Crystal; Symmetry; Method; Remark; ΔHf [eV per atom]; measured
Si2H4O2SSe; Pc, #7; rVV10; -; -0.5; -
BeCd3TeS3; Amm2, #38; PBEsol+D3(BJ); doubtful: it includes the strain energy of another functional's geometry; -0.6; -
PbMoO4; I41/amd; LDA; doubtful: it includes the strain energy of another functional's geometry; -2.0; PbMoO4 (wulfenite, I41/a): formation enthalpy = -1051.9 kJ/mol, or -1.817 eV/atom (298.15 K)
Hf6NiBi2; P-62m, #189; LDA; doubtful: it includes the strain energy of another functional's geometry; -0.3; -
HgZn2Cd2STe4; P1, #1; PBEsol; -; -0.4; -
MgMoSe4; P2/c, #13; r2SCAN+rVV10; doubtful: it includes the strain energy of another functional's geometry; -0.6; -
TaHf2C2; R-3m, #166; r2SCAN; -; -0.9; -
BaScP2O8; P-3m1, #164; GAM; -; -2.5; -
BaAl2TiO6; R32; HSE06; -; -2.8; -
ZrAg3; P4/nmm, #129; HSE06; doubtful: it includes the strain energy of another functional's geometry; 0.0; -
TaMo2O8; P-3m1, #164; HSE06; doubtful: it includes the strain energy of another functional's geometry; -2.2; -
Mg2CdZnSe4; Cm; PET-MAD-S 1.6 (machine-learned potential); -; -1.1; -
Pb5S2Se2Te; C2/m; r2SCAN; -; -0.6; -
YBiO3; P-3m1, #164; r2SCAN; -; -2.5; -
TiVAs; P-62m; MS-B86bl; doubtful: it includes the strain energy of another functional's geometry; -0.8; -
Sc6MgZnN2; R32; r2SCAN; -; -1.0; -